First-principles data

formula & space group & system & experiment & method & remark & surface energy [J/m2] \\
\hline
AlScAs2 & R-3m & (11-20) facet, 7.6-Å-thick slab & - & optB86b-vdW & doubtful: it includes the strain energy of another functional's geometry & 1.07 \\
Zr2O2STe & P21 & (100) surface, 11.6 Å film & - & LDA & - & 1.08 \\
fcc nickel hydride & - & (110) facet, 21.1-Å-thick slab & - & PET-OMat-S (machine-learned potential) & - & 1.50 \\
3C-gallium phosphide & - & (110) facet, 7.7-Å-thick slab & surface energy 1.9 J/m² (zinc-blende, (110) face) & PBEsol & - & 0.87 \\
MnP-type PdSi & Pnma & (001) surface, 9.1 Å film & - & PET-OMAD-S (machine-learned potential) & - & 1.67 \\
PdNiSi2 & Pmn21 & (010) surface, 10.7 Å film & - & r²SCAN & doubtful: it includes the strain energy of another functional's geometry & 1.78 \\
AlAg & R-3m & (10-10) facet, 4.2-Å-thick slab & - & PBEsol & - & 1.06 \\
Fe2CoPt & Cmcm & (001) surface, 6.1 Å film & - & WC & doubtful: it includes the strain energy of another functional's geometry & 2.29 \\
Hg5SSe2Te2 & R3m & (11-20) facet, 4.5-Å-thick slab & - & PET-MAD-S 1.6 (machine-learned potential) & - & 0.15 \\
CuBaF4 & Cmc2_1 & (010) facet, 14.3-Å-thick slab & - & SevenNet-0 (machine-learned potential) & - & 0.27 \\
Ga3Ta2 & P4/m & (100) facet, 9.5-Å-thick slab & - & PET-MAD-S 1.6 (machine-learned potential) & - & 1.99 \\
In2CTe & R3m & (11-20) facet, 7.9-Å-thick slab & - & PBEsol+D3(BJ) & doubtful: it includes the strain energy of another functional's geometry & 0.83 \\
NiPdGeSi & Pmn2_1 & (100) facet, 5.2-Å-thick slab & - & PBE & doubtful: it includes the strain energy of another functional's geometry & 1.45 \\
B2 RuTi & Pm-3m & (110) surface, 6.5 Å film & - & PET-OMat-S (machine-learned potential) & - & 2.54 \\
Si5CGe4 & R3m & (11-20) surface, 7.5 Å film & - & LDA & doubtful: it includes the strain energy of another functional's geometry & 0.94 \\
CuAl & R-3m & (11-20) facet, 9.6-Å-thick slab & - & MACE-MPA-0 (machine-learned potential) & - & 1.08 \\